Q: What does r2SCAN+rVV10 give for a freestanding (001)-oriented monoclinic HfO2 (P21/c) thin film with a thickness of 6 cation layers (double-sided NH3 adsorption, 2 per side per 26 Å² cell) (remark: not checked against measurements; sensitive to the arrangement of H; the k-mesh can miss a band edge)?
A: The ionisation potential averaged over the two faces is 4.36 eV.

Q: What does one-shot HSE06 on r2SCAN+rVV10 orbitals and geometries give for a freestanding (101)-oriented Hf0.5Zr0.5O2 thin film 4 cation layers thick, cut from the ferroelectric orthorhombic Pca2_1 phase (polarization along c, alternating Hf and Zr planes, 1 F⁻ adsorbed on the positive surface and as many O replaced by F on the negative surface per 37 Å² cell) (remark: this method missed its lab check; the k-mesh can miss a band edge)?
A: The ionization energy (IE) from the bulk VBM at the face with positive polarization charge is 7.96 eV and the ionisation energy I from bulk Ev at the surface with negative bound charge is 8.89 eV.

Task: estimate the one-shot HSE06 on r2SCAN+rVV10 orbitals and geometries result for a free-standing (011) film of 8 cation layers cut from polar orthorhombic (Pca21) ZrO2 (polar axis c, with 5 H2O taken up on each face per 38 Å² cell) (remark: not checked against measurements; some molecules are loosely bound and turn easily; sensitive to the arrangement of H; the k-mesh can miss a band edge).
Answer: IP of the P+ surface 5.36 eV, ionization energy of the negative polar surface 7.43 eV, electron affinity of the positive polar surface 0.95 eV, EA (negative polar face) 3.02 eV and calculated energy band gap (counting any surface states) 4.41 eV